DFT results

According to HSE06, a substitutional germanium atom complexed with nitrogen at an interstitial site in elemental silicon-I (charge 0, spin 1/2, about Cs symmetry, nucleus: Si with 4 Si at 2.37 to 2.46 Å, 3.31 Å from the atom with the most spin) (remark: the isotropic part lacks core polarization) has an A_iso(²⁹Si) of -88.3 MHz and an axial component b of the ²⁹Si hyperfine tensor (A∥ = a + 2b) of 3.72 MHz.

At the r2SCAN on HSE06 geometries level, substitutional phosphorus on the silicon site complexed with oxygen at an interstitial site in 4H-carborundum (4H polytype, charge 0, spin 1/2, on the hexagonal site of Si, about Cs symmetry, nucleus: Si with 4 C at 1.88 to 1.90 Å, 2.71 Å from the atom with the most spin, mean of 2 alike) (remark: this charge is never the stable one; the isotropic part lacks core polarization) shows an A_iso(²⁹Si) of -29.7 MHz and an axial component b of the ²⁹Si hyperfine tensor (A∥ = a + 2b) of -0.68 MHz.